Hf2VPd2 (space group I4/mmm)
functional: r2SCAN
remark: doubtful: the cell and its end members may not have kept one structure
mixing energy relative to V₃Pd₂ and Hf₃Pd₂ in the I4/mmm structure: -138.3 meV per atom

Hf₅VPd₄ (space group Cmmm, no. 65)
functional: r2SCAN
remark: doubtful: the cell and its end members may not have kept one structure
mixing energy relative to V₃Pd₂ and Hf₃Pd₂ in the I4/mmm structure: -32.71 meV per atom